DFT results

We ran LDA on Ti-doped polar orthorhombic HfO2 (Pca2₁) with Ti on 6.25% of cation sites ((111) film at -2% biaxial strain, one quasi-random Hf30Ti2O64 cell, uniform polarization reversal through the tetragonal structure) (remark: not checked against measurements; the band's highest image may be no saddle) and found that its transition-state energy for polarization switching, relative to the initial polar state is 66.2 meV per formula unit.